crystal & space group & system & method & vacuum work function [eV] \\
\hline
Co$_5$Si & Pmmn, no. 59 & (001) facet & r²SCAN & 4.48 \\
SrLaAuSi$_3$ & Fmmm, no. 69 & (111) facet & r²SCAN & 3.58 \\
Sc$_5$Si$_3$ & P6$_3$/mcm, no. 193 & (10$\bar{1}$2) facet & r²SCAN+rVV10 & 3.80 \\
Mg$_2$Al$_7$ & C2/m, no. 12 & (40$\bar{3}$) facet & r²SCAN & 4.09 \\
LiRuIn$_2$ & Fm$\bar{3}$m, no. 225 & (331) facet & r²SCAN & 4.01 \\
CsMoN$_2$ & Pbcm, no. 57 & (110) facet & r²SCAN & 1.99 \\
La3Pd4Al7 & C2/m & (001) surface & r²SCAN+rVV10 & 3.82 \\
ZrGaAl$_2$ & I4/mmm, no. 139 & (213) facet & r²SCAN & 3.92 \\
Cs$_4$Au & Cmmm, no. 65 & (310) facet & r²SCAN+rVV10 & 2.06 \\
Sc$_3$SnB & Pm$\bar{3}$m, no. 221 & (310) facet & r²SCAN+rVV10 & 3.38 \\
Ti$_4$Ni$_4$Ge$_7$ & I4/mmm, no. 139 & (100) facet, spin-restricted & r²SCAN & 4.78 \\
Mo$_5$Cr$_4$ & I4/mmm, no. 139 & (301) facet, spin-restricted & LDA & 4.88 \\
WGe$_2$ (tungsten digermanide) & Pnma, no. 62 & (001) facet & RPBE & 4.47 \\
NbCuSi & P4/nmm, no. 129 & (112) facet & r²SCAN & 4.47 \\
L12 ScIr3 & Pm-3m & (110) surface & r²SCAN+rVV10 & 4.50 \\
Mn$_3$FeCo$_4$ & P4/mmm, no. 123 & (104) facet & r²SCAN & 4.43 \\